r²SCAN run on La₅Ge₃C (P6₃/mcm) finished: ε_2^inter(0.5 eV) = 24, ε_2^inter(0.75 eV) = 20, ε_2^inter(1 eV) = 24, ε_2^inter(1.25 eV) = 20, ε_2^inter(1.5 eV) = 16, ε_2^inter(2 eV) = 16
r²SCAN run on Ba5Ga3Al2Sn (P-6m2) finished: ρλ product along the least favorable axis = 64.1 ×10⁻¹⁶ Ω m²
r²SCAN+U run on RbK2UBr6 (R3) finished: minimum U–Br interatomic distance = 2.94 Å, minimum K–Br interatomic distance = 3.24 Å, minimum Rb–Br interatomic distance = 3.36 Å
r²SCAN run on Y₈C₃Te₂ (P-1) finished: average volume per atom = 26 Å3/atom
r²SCAN+rVV10 run on BaPdScSe₃ (P2₁/m) finished: mean net atomic charge of Ba from Bader analysis = 1.42 e, mean net atomic charge of Pd from Bader analysis = -0.04 e, mean net atomic charge of Sc from Bader analysis = 1.79 e, mean net atomic charge of Se from Bader analysis = -1.06 e
r²SCAN+rVV10 run on K₂NaAlSb₂ (Ibam) finished: ratio of bulk to shear moduli (K/G) = 1.72, longitudinal sound velocity = 3.50 km s⁻¹, transverse speed of sound = 2.01 km s⁻¹, average sound speed v_avg = 2.23 km s⁻¹, Debye temp. = 209 K, κ_ph,min = 0.42 W/mK
r²SCAN+rVV10 shifted to the HSE06 gap run on Pt(IO₃)₄ (P-1) finished: optical absorption edge at 1 μm⁻¹ (direct transitions only) = 3.56 eV, calculated energy difference ΔE (absorption onset minus band gap) = 0.20 eV, optical absorption edge at 10 μm⁻¹ (direct transitions only) = 4.09 eV, direct-transition absorption coefficient α(589 nm) = 0.00 per μm, photovoltaic efficiency limit of a 0.5 μm film from direct optical transitions = 1.0 %
r²SCAN run on YBi₃V₄O₁₆ (C222) finished: electron effective mass m* = 2.20 m_e
r²SCAN run on Y4Co4In (C2/m) finished: In 5p orbital occupancy per atom = 2.5, DOS-weighted average of E − E_F over occupied In 5p states = -2.41 eV
r²SCAN+rVV10 run on CsRb2CeI8 (P2/m) finished: magnetization = 0.002 T, P(E_F) = 88 %
r²SCAN+rVV10 run on TaRuTe4 (Pmn21) finished: elastic shear modulus = 17.8 GPa, elastic modulus (E) = 46.9 GPa, ν = 0.31, ρ = 8.45 g cm⁻³, incompressibility K = 35.5 GPa, elastic anisotropy (universal index) = 3.1
r²SCAN+U shifted to the HSE06 gap run on Mg₂NiF₆ (P4₂/mnm) finished: static index of refraction (electronic only) = 1.44, ε_inf = 2.06, index of refraction n for 589 nm light = 1.44, birefringence in the long-wavelength limit = 0.020, Δn(589 nm) = 0.020, V_d = 98
r²SCAN run on RbHgBeF₆ (C2) finished: E_f = -2.4 eV per atom
r²SCAN run on Au₄ZnAl (C2/c) finished: minimum Au–Al interatomic distance = 2.57 Å, minimum Au–Zn interatomic distance = 2.63 Å
r²SCAN run on Sc₂Si₃ (Fdd2) finished: mean net atomic charge of Sc from Bader analysis = 1.44 e, mean net atomic charge of Si from Bader analysis = -0.96 e
r²SCAN+U run on BaPrMn₂O₆ (P4/mmm) finished: abs. cross section per particle volume (small sphere in water, 400–700 nm) = 14 μm²/μm³, abs. cross section per particle volume (small sphere in water, 700–1350 nm) = 23 μm²/μm³
r²SCAN+rVV10 shifted to the HSE06 gap run on Hg₂SnBr₂ (R-3m) finished: static index of refraction (electronic only) = 2.70, ε_inf = 7.29, index of refraction n for 589 nm light = 3.28, birefringence in the long-wavelength limit = 0.139, Δn(589 nm) = 0.194, optical absorption edge at 1 μm⁻¹ (direct transitions only) = 1.50 eV
HSE06 run on RaPb₃Br₈ (Pm-3m) finished: calculated bandgap = 3.6 eV
r²SCAN run on GeTa₂O₆ (Cc) finished: elastic shear modulus = 72.4 GPa, elastic modulus (E) = 182 GPa, ν = 0.26, ρ = 7.74 g cm⁻³, incompressibility K = 122 GPa, elastic anisotropy (universal index) = 0.53
r²SCAN+rVV10 run on Sr₃Cu₂Sb₄ (C2/m) finished: L* value = 73, a* value = 4, CIELAB yellow-blue coordinate b* = 1, C* (CIELAB color) = 4
r²SCAN shifted to the HSE06 gap run on MgNbIrZn (F-43m) finished: static index of refraction (electronic only) = 4.70, ε_inf = 22.1, index of refraction n for 589 nm light = 7.98, optical absorption edge at 1 μm⁻¹ (direct transitions only) = 1.64 eV, calculated energy difference ΔE (absorption onset minus band gap) = 0.35 eV, optical absorption edge at 10 μm⁻¹ (direct transitions only) = 1.83 eV
r²SCAN run on CoRu₃ (P6₃/mmc) finished: ρλ product along the least favorable axis = 8.89 ×10⁻¹⁶ Ω m²
r²SCAN shifted to the HSE06 gap run on LiTaSiO5 (C2/c) finished: optical absorption edge at 1 μm⁻¹ (direct transitions only) = 5.83 eV, calculated energy difference ΔE (absorption onset minus band gap) = 0.38 eV, optical absorption edge at 10 μm⁻¹ (direct transitions only) = 6.01 eV, direct-transition absorption coefficient α(589 nm) = 0.00 per μm, photovoltaic efficiency limit of a 0.5 μm film from direct optical transitions = 0.0 %
r²SCAN+rVV10 run on ZrHTeBr (R3m) finished: electron effective mass in the ab plane = 1.1 m_e, conduction-band effective mass along c = 0.55 m_e